single Pt atom adsorbed on Mo(100); transition-state theory on RPBE with PBEsol's prefactor (remark: the same calculation in r2SCAN+rVV10 missed its lab check on barriers); surface-diffusion hop rate per path, second-lowest-barrier direction, 25 °C 1.1 s⁻¹; surface-diffusion hop rate per path, second-lowest-barrier direction, 100 °C 330 s⁻¹; surface-diffusion hop rate per path, second-lowest-barrier direction, 250 °C 210000 s⁻¹; surface-diffusion hop rate per path, second-lowest-barrier direction, 400 °C 7.7e+06 s⁻¹
single Mn atom adsorbed on Ag(110); transition-state theory on PBEsol with r2SCAN+rVV10's prefactor (remark: the same calculation in r2SCAN+rVV10 missed its lab check on barriers); surface-diffusion hop rate per path, second-lowest-barrier direction, 25 °C 2.7e-07 s⁻¹; surface-diffusion hop rate per path, second-lowest-barrier direction, 100 °C 0.0018 s⁻¹; surface-diffusion hop rate per path, second-lowest-barrier direction, 250 °C 41 s⁻¹; surface-diffusion hop rate per path, second-lowest-barrier direction, 400 °C 11000 s⁻¹
a single Ag adatom on bare RuO2(110); transition-state theory on RPBE with rev-vdW-DF2's prefactor (remark: the same calculation in r2SCAN+rVV10 missed its lab check on barriers; the search for paths was incomplete; the slab's magnetism may be an artefact; the prefactor is assumed, and may be tenfold off); surface-diffusion hop rate per path, second-lowest-barrier direction, 25 °C 1.4e+07 s⁻¹; surface-diffusion hop rate per path, second-lowest-barrier direction, 100 °C 1.6e+08 s⁻¹; surface-diffusion hop rate per path, second-lowest-barrier direction, 250 °C 2.6e+09 s⁻¹; surface-diffusion hop rate per path, second-lowest-barrier direction, 400 °C 1.2e+10 s⁻¹
a single Pt adatom on Ru(10-10); transition-state theory on PBEsol (remark: the same calculation in r2SCAN+rVV10 missed its lab check on barriers); surface-diffusion hop rate per path, second-lowest-barrier direction, 25 °C 7e-10 s⁻¹; surface-diffusion hop rate per path, second-lowest-barrier direction, 100 °C 1.4e-05 s⁻¹; surface-diffusion hop rate per path, second-lowest-barrier direction, 250 °C 1.1 s⁻¹; surface-diffusion hop rate per path, second-lowest-barrier direction, 400 °C 550 s⁻¹
a single Co adatom on bare wurtzite ZnO(10-10); transition-state theory on HSE06//r2SCAN+rVV10 with r2SCAN+rVV10's prefactor (remark: the same calculation in r2SCAN+rVV10 missed its lab check on barriers; functionals disagree on its spin); surface-diffusion hop rate per path, second-lowest-barrier direction, 25 °C 1.3e-10 s⁻¹; surface-diffusion hop rate per path, second-lowest-barrier direction, 100 °C 4.5e-06 s⁻¹; surface-diffusion hop rate per path, second-lowest-barrier direction, 250 °C 0.65 s⁻¹; surface-diffusion hop rate per path, second-lowest-barrier direction, 400 °C 480 s⁻¹
single Pt atom adsorbed on W(100); transition-state theory on PBEsol with r2SCAN+rVV10's prefactor (remark: the same calculation in r2SCAN+rVV10 missed its lab check on barriers); surface-diffusion hop rate per path, second-lowest-barrier direction, 25 °C 1.6e-06 s⁻¹; surface-diffusion hop rate per path, second-lowest-barrier direction, 100 °C 0.0067 s⁻¹; surface-diffusion hop rate per path, second-lowest-barrier direction, 250 °C 88 s⁻¹; surface-diffusion hop rate per path, second-lowest-barrier direction, 400 °C 17000 s⁻¹
a single H adatom on bare GaN(10-10); transition-state theory on HSE06//r2SCAN+rVV10 with r2SCAN+rVV10's prefactor (remark: the same calculation in r2SCAN+rVV10 missed its lab check on barriers; the saddle lies beneath the surface); surface-diffusion hop rate per path, second-lowest-barrier direction, 25 °C 2.7e-25 s⁻¹; surface-diffusion hop rate per path, second-lowest-barrier direction, 100 °C 1.1e-17 s⁻¹; surface-diffusion hop rate per path, second-lowest-barrier direction, 250 °C 4.9e-09 s⁻¹; surface-diffusion hop rate per path, second-lowest-barrier direction, 400 °C 0.00032 s⁻¹
single Nb atom adsorbed on Rh(110); transition-state theory on r2SCAN+rVV10 with PBEsol's prefactor (remark: this method missed its lab check on barriers; the adatom is metastable, as it's lower once it enters or rearranges the surface; the slab's magnetism may be an artefact); surface-diffusion hop rate per path, second-lowest-barrier direction, 25 °C 1.1e-18 s⁻¹; surface-diffusion hop rate per path, second-lowest-barrier direction, 100 °C 1.2e-12 s⁻¹; surface-diffusion hop rate per path, second-lowest-barrier direction, 250 °C 9.4e-06 s⁻¹; surface-diffusion hop rate per path, second-lowest-barrier direction, 400 °C 0.062 s⁻¹
one Ni adatom on the Cu(110) surface biaxially compressed by 3%; transition-state theory on r2SCAN+rVV10 (remark: not checked against measurements); surface-diffusion hop rate per path, second-lowest-barrier direction, 25 °C 3.9e-11 s⁻¹; surface-diffusion hop rate per path, second-lowest-barrier direction, 100 °C 1.7e-06 s⁻¹; surface-diffusion hop rate per path, second-lowest-barrier direction, 250 °C 0.35 s⁻¹; surface-diffusion hop rate per path, second-lowest-barrier direction, 400 °C 310 s⁻¹
single Mg adatom on clean NiSi(010) (Pnma setting with b as the shortest axis); transition-state theory on rev-vdW-DF2 with r2SCAN+rVV10's prefactor (remark: the same calculation in r2SCAN+rVV10 missed its lab check on barriers; probably depends on the cell's size; the thin slab distorts; the surface is metastable, as it has a lower form); surface-diffusion hop rate per path, second-lowest-barrier direction, 25 °C 0.0086 s⁻¹; surface-diffusion hop rate per path, second-lowest-barrier direction, 100 °C 8.4 s⁻¹; surface-diffusion hop rate per path, second-lowest-barrier direction, 250 °C 21000 s⁻¹; surface-diffusion hop rate per path, second-lowest-barrier direction, 400 °C 1.7e+06 s⁻¹
single antimony adatom on the silicon (100)-(2×1) surface with one hydrogen atom bonded to every dimer atom; transition-state theory on r2SCAN+rVV10 (remark: this method missed its lab check on barriers; the search for paths was incomplete; a lower route may have been missed); surface-diffusion hop rate per path, second-lowest-barrier direction, 25 °C 8.4e-22 s⁻¹; surface-diffusion hop rate per path, second-lowest-barrier direction, 100 °C 4.9e-15 s⁻¹; surface-diffusion hop rate per path, second-lowest-barrier direction, 250 °C 2.6e-07 s⁻¹; surface-diffusion hop rate per path, second-lowest-barrier direction, 400 °C 0.0048 s⁻¹
isolated Mg adatom on the bare InP(110) surface; transition-state theory on r2SCAN+rVV10 (remark: this method missed its lab check on barriers; the adatom is metastable, as it's lower once it enters or rearranges the surface; the program warned about an electronic state); surface-diffusion hop rate per path, second-lowest-barrier direction, 25 °C 2.4e-09 s⁻¹; surface-diffusion hop rate per path, second-lowest-barrier direction, 100 °C 4.9e-05 s⁻¹; surface-diffusion hop rate per path, second-lowest-barrier direction, 250 °C 4.0 s⁻¹; surface-diffusion hop rate per path, second-lowest-barrier direction, 400 °C 2100 s⁻¹
isolated O adatom on the bare InAs(110) surface; transition-state theory on r2SCAN+rVV10 (remark: this method missed its lab check on barriers; the saddle lies beneath the surface); surface-diffusion hop rate per path, second-lowest-barrier direction, 25 °C 5.6e-17 s⁻¹; surface-diffusion hop rate per path, second-lowest-barrier direction, 100 °C 4e-11 s⁻¹; surface-diffusion hop rate per path, second-lowest-barrier direction, 250 °C 0.00019 s⁻¹; surface-diffusion hop rate per path, second-lowest-barrier direction, 400 °C 0.98 s⁻¹